Simulation summary

Compound & Symmetry & Case & Theory & Result & experimental value \\
\hline
InGa3N4 & P3m1, trigonal & Sn substitutional on Ga (site 3 of 3), doped with 8.33% tin & DFT-r2SCAN & lattice constant a 3.300 Å; lattice constant c 10.85 Å; mean distance from the doped site to its 4 nearest neighbours 2.092 Å; change in volume per atom 2.787 % & - \\
BaTaS3 & P63/mmc, hexagonal & - & DFT-PBEsol & lattice constant a 6.794 Å; lattice constant c 5.648 Å; density 6.096 g/cm³; mean distance to the nearest neighbour 2.658 Å; shortest distance between two atoms 2.474 Å & a = 6.826, c = 5.776 Å (2H-BaNiO3 type), density 5.8 g/cm³ (hexagonal, BaVS3 type) \\
YLuO3 & P3m1, trigonal & Zr substitutional on Lu (site 1 of 3), doped with 11.1% zirconium & DFT-PBE & lattice constant a 3.638 Å; lattice constant c 17.51 Å; mean distance from the doped site to its 7 nearest neighbours 2.301 Å; change in volume per atom -0.427 % & - \\
TaPtSe4 & P-3m1, trigonal & - & rev-vdW-DF2 & lattice constant a 3.616 Å; lattice constant c 11.76 Å & - \\